{"formula": "gaseous tris(trimethylsilyl)antimony (Sb(SiMe3)3)", "case": "Sb atom (bonded to 3 Si), molecule in vacuo", "xc": "r²SCAN+rVV10", "bonded Sb–Si distance [angstrom]": 2.58}
{"formula": "amorphous InGaZnO4 of low density (5.24 g/cm³)", "case": "O atom (neighbours Ga at 1.80 Å (which has 3 O), Zn at 1.93 Å (4 O), Zn at 1.95 Å (4 O); 2.88 Å from the defect) at an O vacancy holding two H (charge 0; as two H on metals; the missing O was bonded to 2 Ga and 1 Zn; nearest metals Ga at 1.7 Å, Ga at 1.9 Å, Zn at 3.4 Å, In at 3.9 Å and Ga at 4.1 Å)", "xc": "LAK ΔSCF on r²SCAN geometries", "remark": "not checked against measurements; a learned potential made the glass", "O 1s chemical shift in binding energy, referenced to the average of all O sites in the defect-free film [eV]": -0.33}
{"formula": "polar orthorhombic (Pca2_1) HfO2, La on 6.25% of cation sites, Si on 3.12% of cation sites, compensating O vacancies on 1.56% of O sites", "case": "cell and ions relaxed to zero stress, single Hf29La2SiO63 SQS cell", "xc": "r²SCAN", "remark": "a more distorted form of the stress-free polar phase is lower", "mean static k value at fixed strain": 23.1, "ε_a at fixed strain (static, long axis)": 19.6, "clamped static relative permittivity along b": 25.6, "polar-axis (c) static dielectric constant, strain-clamped": 24.2}
{"formula": "reaction Rh(acac)(CO)2(g) + 21/2 O3(g) → Rh(s) + 4 CO2(g) + 3 CO(g) + 21/2 O2(g) + 7/2 H2O(g)", "case": "acac: acetylacetonate", "xc": "CCSD(T) with measured sublimation enthalpies", "ΔH(298 K) of reaction [eV]": -37.64}
{"formula": "tetramethylethylenediamine adsorbed on bare Cu(111)", "case": "not dissociated, surface concentration 0.67E14 cm-2", "xc": "r²SCAN+rVV10", "adsorbate net charge from Bader analysis [e]": 0.07, "work function change upon adsorption [eV]": -1.31}
{"formula": "bare RuAl (110) substrate", "case": "C atom (bonded to 2 H, N and C; C-N 1.46 Å, C-C 1.52 Å) of intact adsorbed SiH3(NEt2), areal coverage of 1.00 per square nanometer", "xc": "RPBE ΔSCF on r²SCAN+rVV10 geometries", "remark": "not checked against measurements; at best metastable, as a reacted form is lower", "core-level C 1s binding-energy shift (relative to C bonded to 2 H, N and C in gaseous SiH3(NEt2), after adding the adsorbate-free surface's work function) [eV]": -1.12}
{"formula": "formation of the Ti(SiCl3)Cl2⁺/Cl⁻ ion pair in electron collisions with free Ti(SiCl3)Cl3 molecules", "xc": "B2GP-PLYP-D3(BJ)//ωB97X-D3(BJ)", "remark": "not checked against measurements; a ground state's spin is unsure", "minimum energy thermochemically required for the reaction at 0 K [eV]": 8.09}
{"formula": "one Cs atom on freestanding graphene with a single C vacancy surrounded by 3 substitutional N atoms in place of its rim atoms", "case": "at the saddle point for penetration through the sheet", "xc": "r²SCAN+rVV10", "out-of-plane distance from the center plane of the sheet [angstrom]": 0.06, "Bader charge of Cs [e]": 0.84, "Cs magnetic moment (Hirshfeld) [μB]": 0.12, "net spin magnetization [μB]": 2, "closest Cs–N distance [angstrom]": 2.54, "closest Cs–C distance [angstrom]": 2.56}
{"formula": "β-Si3N4", "sg": "P63/m", "case": "oxygen-carbon pair (O_i–C_Si), charge -2, C1 symmetry, local vibrational mode: the 2nd highest of 2 found about its light atoms", "xc": "r²SCAN", "remark": "further local modes may be missing; may lie within the host's longitudinal optical band", "harmonic vibrational frequency [1/cm]": 1136}
{"formula": "reaction CH3CO(g) + e⁻ → CO⁺(g) + CH3(g) + 2e⁻", "case": "parent molecule: acetyl radical", "xc": "PBE0-D3(BJ)//ωB97X-D3(BJ)", "remark": "not checked against measurements", "minimum energy thermochemically required for the reaction at 0 K [eV]": 14.75}
{"formula": "fluorinated monoclinic ZrO2(-111), with 18.0 F per nm²", "case": "etch step *ZrF5 + *O + HF(g) + HF(g) → *ZrF5-F + *O-H + HF(g) (HF splitting its H-F bond over ZrF5 and O, with a second HF as the proton's relay), 1.33 nm² cell", "xc": "r²SCAN+rVV10", "remark": "not checked against measurements; the surface is metastable, as it has a lower form", "co-adsorption energy of the two reactant molecules (negative if bound) [eV]": -1.59}
{"formula": "one Ta atom on a free-standing trigonal-prismatic (1H) TaS2 monolayer lacking one S atom in the upper face and the S atom directly beneath it", "case": "at the saddle point for penetration through the sheet", "xc": "rev-vdW-DF2", "sheet deformation energy [eV]": 2.83}
{"formula": "the bcc V(110) / fcc Cu(111) junction", "case": "listed from the bottom up, matched at 5:6 surface cells, strained by up to 1.9%, each crystal's close-packed rows turned from the last one's by 19°", "xc": "LDA + Landauer transport", "remark": "the same calculation in r2SCAN missed its lab check; an idealized interface; its magnetic state is unsure", "specific resistance of the spin-up channel [fΩ m²]": 1.65, "spin-down specific resistance [fΩ m²]": 1.65}
{"formula": "monoclinic (P21/c) HfO2 with Al on 6.25% of the cation sites and compensating vacancies on 1.56% of the O sites, with the dopants filling adjacent cation planes in turn, normal to the polar phase's c axis", "case": "stress-free, Hf30Al2O63 cell", "xc": "r²SCAN", "remark": "not checked against measurements", "total energy relative to the ferroelectric orthorhombic phase (Pca21) [meV per formula unit]": -52.7}
{"formula": "Si2N2O glass", "case": "reaction Si-O + H2O → Si-OH + H-O of one molecule with one Si-O bond, typical-bond average, N = 3", "xc": "PBE0-D3(BJ) on r²SCAN+rVV10 geometries", "remark": "barely checked against measurements; a learned potential made the glass; probably about 0.2 eV too low, to judge by coupled cluster on molecules; at some sites the attacked bond doesn't fully break; at some sites it includes the molecule's move from another atom, where it may react more easily", "activation energy E_a from the lowest-energy pre-reaction state at the bond [eV]": 2.41}
{"formula": "single W-for-Ni substitution 2.1 Å under the mixed Al–Ni termination of NiAl(110)", "xc": "BEEF-vdW on rescaled rev-vdW-DF2 geometries", "remark": "the same calculation in rev-vdW-DF2 missed its lab check on pure metals", "energy to replace one nickel atom with tungsten, using solid tungsten and ferromagnetic solid nickel as reservoirs [eV]": 2.61, "seg. energy (ref. like site at depth 4.2 Å, negative favors this site) [eV]": 0.23}